Formula & Case & Functional & Remark & Result \\
\hline
α-cristobalite SiO2(101) with 4.9 Si-H per nm² & etch step (*O)3SiH + HCl(g) → (*O)3SiCl + H2(g) (HCl replacing H), simulation box with 1.63 nm² in-plane area & transition-state theory on r2SCAN+rVV10 & this method missed its lab check on barriers & base-10 logarithm of the reaction rate in s⁻¹ per unoccupied site, starting from the gaseous reactant at 1 Torr and 25 °C -21.6; base-10 logarithm of the reaction rate in s⁻¹ per unoccupied site, starting from the gaseous reactant at 1 Torr and 250 °C -11.2; base-10 logarithm of the reaction rate in s⁻¹ per unoccupied site, starting from the gaseous reactant at 1 Torr and 600 °C -5.5; log10 of the rate constant in s⁻¹ for reaction from the adsorbed state at 25 °C -16.2; log10 of the rate constant in s⁻¹ for reaction from the adsorbed state at 250 °C -4.2; log10 of the rate constant in s⁻¹ for reaction from the adsorbed state at 600 °C 2.2 \\
clean Si(001)-(2×1) under −1.5% biaxial strain & reaction Ge2H6(g) → GeH3* + GeH3* (dissociative adsorption; the two halves go to facing atoms of two dimer rows) at whichever two nearby dimer atoms give the lowest path (bare Si and bare Si), slab model with a 2.29 nm² lateral cell & transition-state theory on RPBE//r2SCAN+rVV10 & r2SCAN+rVV10 missed its lab check on barriers; a state with two lone dangling bonds may have a lower, spin-polarized form & log₁₀ of the rate of crossing the barrier from the gas, per free site, in s⁻¹, at p = 1 Torr and T = 400 °C -5.2; log₁₀ of the rate of crossing the barrier from the gas, per free site, in s⁻¹, at p = 1 Torr and T = 600 °C -3.5; log₁₀ of the rate of crossing the barrier from the gas, per free site, in s⁻¹, at p = 1 Torr and T = 800 °C -2.4; log₁₀ of the rate of crossing the barrier from the gas, per free site, in s⁻¹, at p = 1 Torr and T = 1000 °C -1.7 \\